DFT results

compound	space group	case	functional	result
Nb2 O10 Ta1 V1	Pm, no. 6	-	PET-MAD-S 1.6 (machine-learned potential)	lowest optical phonon frequency at Γ (imaginary shown as negative) -175.6 1/cm
Cd1 F6 Sn1	R-3, no. 148	-	GGA-PBE	lowest optical phonon frequency at Γ (imaginary shown as negative) 76.04 1/cm; average high-frequency dielectric constant 2.244; zero-frequency electronic refractive index (directional average) 1.498; birefringence (n_e − n_o) 0.013
B2 Fe3 Ni1	Fmm2, no. 42	-	MACE-MPA-0 (machine-learned potential)	lowest optical phonon frequency at Γ (imaginary shown as negative) 77.18 1/cm
2H-AgGaO2	-	-	GGA-PBEsol	lowest optical phonon frequency at Γ (imaginary shown as negative) 39.64 1/cm; average high-frequency dielectric constant 6.237; zero-frequency electronic refractive index (directional average) 2.497
B1 N1	-	2D sheet, +2% biaxial strain in its plane	r²SCAN	lowest optical phonon frequency at Γ (imaginary shown as negative) 832.2 1/cm
Ge1 Si1	P-6m2, no. 187	-2% uniaxial strain along [11-20]	PET-OMat-S (machine-learned potential)	lowest optical phonon frequency at Γ (imaginary shown as negative) 72.19 1/cm
Mo1 O9 Re2	Cmmm, no. 65	-	SevenNet-0 (machine-learned potential)	lowest optical phonon frequency at Γ (imaginary shown as negative) -53.69 1/cm
Zn2SeTe	P3m1	+3% biaxial strain in the (0001) plane, other dimensions held	Stillinger-Weber (force field)	lowest optical phonon frequency at Γ (imaginary shown as negative) 75.25 1/cm
Al2 Rh1	Fm-3m, no. 225	on the lattice of PtAl2	PET-OMat-S (machine-learned potential)	lowest optical phonon frequency at Γ (imaginary shown as negative) 217.5 1/cm
SC16 GaAs	-	-	Tersoff (force field)	lowest optical phonon frequency at Γ (imaginary shown as negative) 49.25 1/cm
In2Al2P3Sb	Cmm2	-	PET-OMAD-S (machine-learned potential)	lowest optical phonon frequency at Γ (imaginary shown as negative) 48.74 1/cm
In4 P1 Sb3	P-43m, no. 215	-	LDA	lowest optical phonon frequency at Γ (imaginary shown as negative) 41.48 1/cm
Br1 Cu1 H1 Li1	R3m, no. 160	-	PET-MAD-S 1.6 (machine-learned potential)	lowest optical phonon frequency at Γ (imaginary shown as negative) 114.2 1/cm
ZrTa2	I4/mmm	-3% uniaxial strain along [001]	EAM (force field)	lowest optical phonon frequency at Γ (imaginary shown as negative) 127.4 1/cm
Se4 Sn1 Ta1	P-3m1, no. 164	-	PBE+D3(BJ)	lowest optical phonon frequency at Γ (imaginary shown as negative) 24.29 1/cm
WMoNi3Al7	P312	-	MACE-MPA-0 (machine-learned potential)	lowest optical phonon frequency at Γ (imaginary shown as negative) 83.69 1/cm